Ir1 Rh8 (No. 139), 193Ir Mössbauer spectrum by r²SCAN → isomer shift against Ir metal (Ir) 0.79 mm/s
Cu1 In4 La1 (No. 63) by r²SCAN → interband ε2 (0.5 eV) 124, interband ε2 (0.75 eV) 75, interband ε2 (1 eV) 49, interband ε2 (1.25 eV) 38, interband ε2 (1.5 eV) 32, interband ε2 (2 eV) 22
Na3 Te6 Ti2 Y1 (No. 12) by r2SCAN+rVV10 → states at Fermi level with spin-orbit coupling 0.11 per eV per atom
Cs2MgPu2S6 (C2/m) by r2SCAN+rVV10 → effective density of valence states at 300 K 9.8e+19 per cm³, distance to the next valence band of its spin 0.23 eV, distance to the valence top of the other spin 0.82 eV
SrMnF6 (R-3m) by r2SCAN+U → bulk over shear modulus 2.41, longitudinal sound speed 4.96 km/s, transverse sound speed 2.56 km/s, mean sound speed 2.87 km/s, Debye temperature 369 K, minimum lattice thermal conductivity 1.0 W/(m K)
Ir1 Ni1 Ti2 (No. 69) by r²SCAN → unscreened plasma energy of free electrons 3.69 eV, least unscreened plasma energy over polarisations 3.60 eV, lowest plasmon 14.46 eV, sunlight absorbed by an opaque piece 45 %, daylight through a 10 nm film 25 %, width of hyperbolic range 0.00 eV
K3 O9 Th1 U2 (No. 156) by r2SCAN+U → mean Bader charge (K) 0.86 e, mean Bader charge (Th) 2.75 e, mean Bader charge (U) 2.93 e, mean Bader charge (O) -1.24 e
Rh2 Sc1 Zr6 (No. 12) by r²SCAN → absorption of a small sphere in water (400 to 700 nm) 15 μm²/μm³, absorption of a small sphere in water (700 to 1350 nm) 4.4 μm²/μm³